Q: What does r2SCAN+rVV10 give for the reaction Al* + 3 F* + 3 CF3COOH(g) → Al(CF3COO)3(g) + 3 HF(g) at the added Al atom (originally bonded to 5 F) on defective α-AlF3(01-12) surface with one AlF3 added as an ad-unit (1.92 nm² cell) (remark: this method missed its lab check on which materials etch)?
A: The ΔE_rxn per atom removed (overall reaction) is 3.44 eV.